Simulation summary

- Ag6(TeO6)(O2) [P-1, #2]: r2SCAN+rVV10 incompressibility 63 GPa
- BaTi(PO4)2 [C2/c, #15], temperature: 300: HSE06 component of the lattice thermal conductivity tensor along c at 300 K (DFT-HSE06, BTE) 1.66 W/m·K
- LiBa3Zr5Ta3O21 [Cmc21, #36]: r2SCAN theoretical density 6.25 g/cm³, decomposition energy (negative if stable) 42 meV/atom, E_coh 7.05 eV atom⁻¹
- ordered WTe0.5S1.5 [P3m1, #156]: vdW-DF-cx theoretical density 8.50 g/cm³, decomposition energy (negative if stable) 61 meV/atom
- Mo2SiO8 [P2/c, #13], (111) facet: r2SCAN surface energy per unit area 0.30 J/m^2
- barium strontium oxide (BaSr2O3) [P-3m1, #164]: HSE06 calculated min. direct gap 4.17 eV, theoretical density 5.42 g/cm³, decomposition energy (negative if stable) 20 meV/atom
- Y-Ag-In compound Y6Ag2In [Immm, #71]: PBEsol with the coupling to phonons linear specific heat coefficient 33.03 mJ/(mol K²)
- sodium niobium sulfide (NaNbS2) [P63/mmc, #194]: a fit to the RPA's screening (on r2SCAN's bands) inverse screening length μ 1.30 Å⁻¹